Computed values

V3O4F [Cc] by r2SCAN+U => E_f -2.61 eV/atom
Ge6Nb7Re3Ru2 [P1, triclinic] by r²SCAN => E_f -0.41 eV/atom
Ag2PbS2 [P-3m1, trigonal] by r²SCAN => E_f -0.32 eV/atom
ClSSc [P63mc, hexagonal] by PBE => E_f -1.99 eV/atom
NiCoF6 [R-3] by r2SCAN+U => E_f -1.96 eV/atom
LiFe2F6 [C2] by r2SCAN+U => E_f -2.72 eV/atom
BeSe2Zn [I-42d, tetragonal] by HSEsol => E_f -0.90 eV/atom
CaO4W [I41/amd, tetragonal] by r²SCAN => E_f -2.82 eV/atom; vs experimental value: CaO4W (scheelite, I41/a): formation enthalpy = -1645.2 kJ/mol (298.15 K)
Np2Ru2Sn [P4/mbm, tetragonal] by r²SCAN => E_f -0.39 eV/atom
La9Ni [P-6m2, hexagonal] by PBE => E_f -0.02 eV/atom
Cu2MgMn3O8 [R-3m, rhombohedral] by r2SCAN+rVV10 => E_f -1.92 eV/atom
Li3BO3 [R3m] by r²SCAN => E_f -2.35 eV/atom
Ca4OCl6 [R3m] by PBE => E_f -2.42 eV/atom
Cd(OH)F·H2O [Cm, monoclinic] by r2SCAN+D4 => E_f -1.39 eV/atom
FeWO4Cl [P4/nmm] by r²SCAN => E_f -1.91 eV/atom
O2P4S6 [C2/c, monoclinic] by r2SCAN+D4 => E_f -0.58 eV/atom